Calculated properties

r2SCAN meta-GGA gives thallium hexafluoroaluminate (space group I4/mmm) a density of 7.02 g/cm³, an energy above competing phases of 65 meV/atom and a cohesive energy of 4.18 eV/atom. r2SCAN meta-GGA gives NaCa2YPb2 (space group P-4m2) a density of 4.87 g/cm³, an energy above competing phases of 92 meV/atom and a cohesive energy of 3.03 eV/atom. r2SCAN+rVV10 predicts that WCs2O3Te (space group Cmc21) has a net moment of 0.0 μB per atom. r2SCAN+rVV10 predicts that HgCdAsI (space group P2/m) has a density of 6.48 g/cm³, an energy above competing phases of 20 meV/atom and a cohesive energy of 1.95 eV/atom. a study of an altermagnet's splitting in HSE06 (with r2SCAN's k-mesh correction) predicts that LiMn2CuAs2 (space group P4222) (remark: from a coarse k-mesh) has a mean altermagnetic splitting in HSE06 of 0.075 eV. r2SCAN+rVV10 predicts that Cs2CuAuBr6 (space group I4/mmm) has a density of 5.32 g/cm³, an energy above competing phases of -10 meV/atom and a cohesive energy of 2.92 eV/atom. r2SCAN meta-GGA predicts that Ta2HfO6 (space group P42/mnm) has a density of 9.74 g/cm³, an energy above competing phases of 103 meV/atom and a cohesive energy of 7.46 eV/atom. r2SCAN+rVV10 predicts that PtPd2Cu3Tl2O8 (space group Pmm2) has a density of 9.99 g/cm³, an energy above competing phases of 142 meV/atom, a cohesive energy of 4.07 eV/atom and a states at Fermi level of 0.32 per eV per atom. r2SCAN meta-GGA predicts that EuClF (space group P4/nmm) has a density of 5.88 g/cm³, an energy above competing phases of -54 meV/atom and a cohesive energy of 4.95 eV/atom. r2SCAN meta-GGA predicts that Ca4Fe4O11 (space group Pm) has an energy of formation of -2.3 eV per atom. r2SCAN+U predicts that CrBe2F6 (space group C2/m) has a net moment of 0.0 μB per atom. r2SCAN meta-GGA gives iron dioxide (space group P-1) a computed band gap of 0.0 eV. DFT (PBE) gives CdRh3LaS2 (space group R-3m) an energy of formation of -0.8 eV per atom. HSE06 hybrid DFT gives LaLuO3 (space group Cmcm) a volume of 14 Å³ per atom. HSE06 hybrid DFT gives TlOs(PO4)2 (space group P-3) an energy of formation of -1.7 eV per atom. r2SCAN meta-GGA predicts that Ta4LiC5 (space group I4/m) has an energy of formation of -0.5 eV per atom.